Computed values

Calculations on Cu diffusion along the (20-21)[1-210] symmetric tilt grain boundary in hcp Ru with RPBE (remark: the same calculation in r2SCAN missed its lab check) yield a Q along [12̄10] (formation + migration) of 2.90 eV, a Q along [101̄4̄] (formation + migration) of 4.15 eV, an activation energy difference relative to bulk diffusion, along the easiest direction of -1.54 eV and a minimum Qgb plus segregation energy, relative to lattice diffusion of -2.10 eV. With DFT (PBEsol), we obtain for Cl diffusion along the Σ3 (110) twist grain boundary in bcc Mo (remark: the same calculation in r2SCAN missed its lab check) a Q along [11̄2] (formation + migration) of 2.67 eV, a Q along [11̄1̄] (formation + migration) of 2.72 eV, an activation energy difference relative to bulk diffusion, along the easiest direction of -0.50 eV and a minimum Qgb plus segregation energy, relative to lattice diffusion of -1.00 eV. Calculations on diffusive transport of silicon along the Σ3[11̄0](112) symmetric tilt GB in copper (fcc) with DFT (PBEsol) (remark: the same calculation in r2SCAN missed its lab check) yield a Q along [11̄0] (formation + migration) of 1.34 eV, a Q along [111̄] (formation + migration) of 1.62 eV, an activation energy difference relative to bulk diffusion, along the easiest direction of -0.52 eV and a minimum Qgb plus segregation energy, relative to lattice diffusion of -0.67 eV. With RPBE, we obtain for Cu migration along the Σ9 (221)[11̄0] symmetrical tilt grain boundary in fcc Rh (remark: the same calculation in r2SCAN missed its lab check) a Q along [11̄0] (formation + migration) of 1.77 eV, a Q along [114̄] (formation + migration) of 1.96 eV, an activation energy difference relative to bulk diffusion, along the easiest direction of -1.44 eV and a minimum Qgb plus segregation energy, relative to lattice diffusion of -1.55 eV. With RPBE, we obtain for titanium diffusion along the Σ5 (310)[001] symmetric tilt grain boundary in fcc iridium (remark: the same calculation in r2SCAN missed its lab check; may depend on the cell's width) a Q along [13̄0] (formation + migration) of 2.33 eV, an activation energy difference relative to bulk diffusion, along the easiest direction of -1.89 eV and a minimum Qgb plus segregation energy, relative to lattice diffusion of -2.10 eV.